According to PBEsol on r²SCAN+rVV10 geometries, the TiN/Al$_{0.67}$Sc$_{0.33}$N/TiN stack in short circuit ((0001)-oriented wurtzite film, Ti-terminated (111) electrodes) (8 cation planes thick, ordered alloy with zigzag chains of the rarer cation, rock-salt TiN strained to fit the film, single domain, with 1/3 O added for each outermost cation at its top interface, polarized away from the top interface) (remark: not checked against measurements; the electrode is strained by up to 5.6%; an interface reacted; includes any change in the interface's reconstruction) has an energy relative to the stoichiometric interface (O$_2$ reference at 0 K, uncorrected) of -4.14 eV per O added.
According to LDA on r²SCAN+rVV10 geometries, a shorted capacitor of polar (Pca21) ZrO2 (111) between Ru(0001) electrodes (6 cation planes thick, hcp Ru strained to fit the film, abrupt single-domain model, polarization counted from cubic fluorite, with 1/2 O added for each outermost cation at its top interface, polarized toward the top interface) (remark: not checked against measurements; includes any change in the interface's reconstruction) has an energy relative to the stoichiometric interface (O$_2$ reference at 0 K, uncorrected) of -3.48 eV per O added.
At the RPBE on r²SCAN+rVV10 geometries level, a shorted capacitor of polar (Pca21) Hf0.5Zr0.5O2 (001) between Ta-ended TaN(111) electrodes (8 cation planes thick, ordered alloy, rock-salt TaN strained to fit the film, abrupt single-domain model, polarization counted from cubic fluorite, with 1/2 O added for each outermost cation at its top interface, polarized toward the top interface) (remark: not checked against measurements; an electrode reconstructed; an electrode reconstructed in the reference capacitor; includes any change in the interface's reconstruction) shows an energy relative to the stoichiometric interface (O$_2$ reference at 0 K, uncorrected) of -4.03 eV per O added.